Simulation summary

Calculations on the reaction N-H* + HfCp2Me2 → N-Hf(C5H5)2Me* + CH4 (HfCp2Me2 = bis(cyclopentadienyl)dimethylhafnium) at a full inhibitor layer of butanal (bound by butanal → C4H8O*; 0.9 per nm²) on amorphous Si₃N₄ with 4.3×10¹⁴ cm⁻² NH₂ and 4.3×10¹⁴ cm⁻² NH (1.16 nm² of surface per supercell) with r2SCAN+rVV10 (remark: not checked against measurements; its edge-sharing tetrahedra may be unusually reactive; one patch of a glass that a learned potential made; the slab has a lower form) yield a TS energy relative to separated reactants of 0.05 eV, a ΔE‡ (from the adsorbed state) of 0.95 eV, a ΔETS, inhibited minus uninhibited surface, each at its best site of -0.01 eV, an energy change of reaction from isolated reactants to adsorbed products of -1.85 eV and a reaction energy from the separated reactants to the separated products of -1.69 eV.
Calculations on the reaction [C4H9S]* + Ru(EtCp)2 → EtCp* + [C4H9S]Ru(EtCp) (Ru(EtCp)2 = bis(ethylcyclopentadienyl)ruthenium) at a full inhibitor layer of butanethiol (bound by BuSH → C4H9S* + ½ H2; 5.7 per nm²) on clean Ru(0001) (1.57 nm² of surface per supercell) with optB88-vdW//r2SCAN+rVV10 (remark: not checked against measurements; from a constrained structure, not a true saddle) yield a TS energy relative to separated reactants of 8.02 eV and a ΔE‡ (from the adsorbed state) of 8.77 eV.